Calculated properties

Crystal & Space group & Method & Result \\
\hline
orthorhombic Nb3Er2Ge4 & No. 62 & r2SCAN & Er 5d partial density of states at the Fermi level per eV per Er atom 0.24; Nb 4d partial density of states at the Fermi level per eV per Nb atom 0.64; Ge 4s partial density of states at the Fermi level per eV per Ge atom 0.005; Ge 4p partial density of states at the Fermi level per eV per Ge atom 0.097 \\
tetragonal AlGaZnSe4 & No. 82 & r2SCAN & average electron effective mass 0.21 mₑ \\
monoclinic C2H3KN4O4 & No. 14 & r2SCAN+rVV10 shifted to the HSE06 gap & direct absorption onset at α = 1 μm⁻¹ 3.32 eV; computed E_onset − E_g 0.02 eV; direct absorption onset at α = 10 μm⁻¹ 3.46 eV; direct-transition absorption coefficient α(589 nm) 0.00 per μm; ideal solar cell efficiency for a 0.5 μm thick absorber with direct absorption only 2.1 % \\
trigonal CrPtYO6 & No. 163 & r2SCAN & average Bader charge of Y 2.34 e; average Bader charge of Pt 1.75 e; average Bader charge of Cr 2.14 e; average Bader charge of O -1.04 e \\
tetragonal PbCaSe2 & No. 123 & r2SCAN+rVV10 & energy above the convex hull 16 meV/atom; energy of cohesion 4.17 eV per atom; crystallographic density D_x 6.09 g/cm^3; energy of formation including the spin-orbit interaction -1.432 eV per atom \\
monoclinic C9H4BrN3S2 & No. 14 & r2SCAN+rVV10 & computed energy gap 1.49 eV \\
tetragonal Zn6CuTi & No. 123 & r2SCAN & Ti atomic magnetic moment μ(Ti) 0.24 Bohr magnetons \\
orthorhombic In3AgY2 & No. 69 & r2SCAN & (ρλ)_max (worst transport axis) 22.5 ×10⁻¹⁶ Ω m²; spin polarisation of the current 11 % \\
triclinic In6Nb2Cs13As10 & No. 2 & r2SCAN+rVV10 & electron density-of-states effective mass 3.7 mₑ; effective density of states for electrons at T = 300 K 1.8e+20 cm^-3; energy offset of the next same-spin conduction band 0.17 eV; energy of the opposite-spin conduction band minimum above the CBM 0.19 eV; hole effective mass 8.6 mₑ; m_dh* 3.5 mₑ \\
trigonal TiFe2Sr3O9 & No. 164 & r2SCAN+U & Fe atomic magnetic moment μ(Fe) 3.48 Bohr magnetons; Ti atomic magnetic moment μ(Ti) 0.06 Bohr magnetons \\
monoclinic IrAgF5 & No. 15 & r2SCAN shifted to the HSE06 gap & principal refractive index at 589 nm (axis inclined 7° to c) 1.88; index of refraction along b at a wavelength of 589 nm 2.09; index of refraction at 589 nm approximately perpendicular to the bc-plane 2.45 \\
orthorhombic RhRu2YB2 & No. 65 & r2SCAN & Y 4d partial density of states at the Fermi level per eV per Y atom 0.39; Ru 4d partial density of states at the Fermi level per eV per Ru atom 0.91; Rh 4d partial density of states at the Fermi level per eV per Rh atom 0.48; B 2p partial density of states at the Fermi level per eV per B atom 0.13 \\
orthorhombic Ir2RhMg & No. 44 & r2SCAN & L* (CIELAB colour) 85; color coordinate a* 0.00; CIELAB b* (+ yellow, − blue) 0.00; chroma in the CIE L*a*b* colour space 0.00 \\
orthorhombic MnBa2As2 & No. 72 & r2SCAN+rVV10 & electron density-of-states effective mass 0.53 mₑ; effective density of states for electrons at T = 300 K 9.6e+18 cm^-3; energy offset of the next same-spin conduction band 0.12 eV; hole effective mass 1.0 mₑ; m_dh* 1.6 mₑ; effective density of states at the valence band edge at 300 K 5.3e+19 cm^-3 \\
tetragonal RhMnCaP2 & No. 119 & r2SCAN & compression modulus 107 GPa \\
tetragonal Pd2Cs3Br7 & No. 139 & r2SCAN+rVV10 & m* of holes parallel to the (001) plane 0.17 mₑ; m_h* along c 19 mₑ \\
orthorhombic UO8H7P3 & No. 19 & r2SCAN & avg. Bader vol. (U) 14.4 Å3; avg. Bader vol. (H) 8.5 Å3; avg. Bader vol. (P) 4.8 Å3; avg. Bader vol. (O) 17.1 Å3 \\
KCdIrCl6 & P312 & r2SCAN+rVV10 & electron density-of-states effective mass 6.3 mₑ; effective density of states for electrons at T = 300 K 4e+20 cm^-3; energy separation between the two lowest conduction bands 0.10 eV; hole effective mass 5.3 mₑ; m_dh* 12 mₑ; effective density of states at the valence band edge at 300 K 1.1e+21 cm^-3 \\
tetragonal SnHfAg2 & No. 123 & r2SCAN & L* (CIELAB colour) 75; color coordinate a* -3; CIELAB b* (+ yellow, − blue) 2; chroma in the CIE L*a*b* colour space 4 \\
tetragonal ZnPtNiSc & No. 119 & r2SCAN & compression modulus 155 GPa \\
K2Li2CeSe4 & C2/m & r2SCAN+rVV10 & E_f -1.63 eV per atom \\
zircon-type ThGeO4 & - & r2SCAN & elastic stiffness C11 294 GPa; elastic stiffness C12 60.5 GPa; elastic stiffness C13 121 GPa; elastic stiffness C33 348 GPa; elastic stiffness C44 55.3 GPa; elastic stiffness C66 17.6 GPa \\
rhombohedral Zn2Ba2CsF9 & No. 160 & r2SCAN & average electron effective mass 0.51 mₑ \\
orthorhombic AuBaSb2 & No. 63 & r2SCAN+rVV10 & N(E_F) 0.34 per eV per atom \\